Neutral antisite Zn on the Mg sublattice (Zn_{Mg}) in ZnCdMgO3 (P2_1/m, #11) (24-atom cell, from the pure elements) was studied in WC (remark: doubtful: it includes the strain energy of another functional's geometry), where its defect formation energy equals 2.65 eV. Within PBE+D3(BJ), As at the Se position (As_{Se}) (site 4 of 4) in TaSSe (P3m1, #156) (25% As) is found to have a N(E) within ~0.4 eV of E_F of 0.734 states/eV per atom. the ZnPbO2 (010) surface (P2_1/m, #11) (16.5 Å film) was studied in DFT-r2SCAN (remark: doubtful: the cells may differ in a second way, such as a distortion that only some of them made, so their differences needn't come from the stated change), where its γ_surf equals 0.34 J m-2. A neutral Se-site vacancy (V_{Se}) in WTaS2Se2 (P-6m2, #187) (24-atom cell) was studied in r2SCAN+D3(BJ) (remark: doubtful), where its N(E) within ~0.4 eV of E_F equals 0.394 states/eV per atom. Within DFT-PBE, a (110)-cut slab of Ge2N2O (about 9 Å thick, with Sb for the outermost N) is found to have a calculated band gap of 0.42 eV. A neutral Cs-site vacancy (V_{Cs}) (13-fold site) in Au6Cs4S5 (P31m, #157) (30-atom cell, from the pure elements) was studied in r2SCAN+D3(BJ) (remark: doubtful: it includes the strain energy of another functional's geometry), where its defect formation energy equals 3.93 eV. Within PET-OMAD-S (machine-learned potential), CuZn4Sr (Cmmm, #65) is found to have a Hill shear modulus of 35.41 GPa, a modulus of elasticity (Hill average) of 90.46 GPa, a maximum zone-centre phonon frequency ω_max of the modelled cell of 221.5 cm-1, an energy relative to the composition-weighted average of SrCu5 and SrZn5 in their P6/mmm forms of -18.95 meV per atom, a Poisson's ratio ν_H in the Hill approximation of 0.277 and a longitudinal sound speed in the polycrystalline material of 4.165 km/s. Within PET-OMAD-S (machine-learned potential), the (111) surface of Zr3Al (Pm-3m) (7.6 Å film) is found to have a γ_surf of 1.67 J m-2. the GeHfO4 (100) surface (Cmmm, #65) (9.8 Å film) was studied in WC (remark: doubtful: it includes the strain energy of another functional's geometry), where its γ_surf equals 1.10 J m-2. Within revPBE, the (100) surface of B2Te5 (I4/m) (11.5 Å film) (remark: doubtful: it includes the strain energy of another functional's geometry) is found to have a γ_surf of 0.09 J m-2. Within DFT (LDA), GaAl2P2As (Imm2) is found to have a calculated band gap of 1.36 eV. Within DFT-PBEsol, the AlGaSr (11-20) surface (P-6m2, #187) (10.9 Å film) is found to have a γ_surf of 1.09 J m-2. Ga3AlAs4 (Cm) was studied in SCAN (remark: doubtful: it includes the strain energy of another functional's geometry), where its formation energy per atom equals -0.42 eV per atom. rock-salt CaSe (Fm-3m) was studied in DFT (LDA), where its calculated band gap equals 1.78 eV. Measurements on CaSe (Fm-3m) find a band gap of 3.85 eV (NaCl structure, 2 K, indirect, X-Gamma). Within DFT-PBEsol, the trimagnesium diphosphide (111) surface (Pn-3m, #224) (3.5 Å film) is found to have a VBM depth below vacuum of 4.19 eV. The (110) surface of Nb (Im-3m) (14.0 Å film) was studied in PW91, where its N(E) within ~0.2 eV of E_F equals 1.422 states/eV per atom.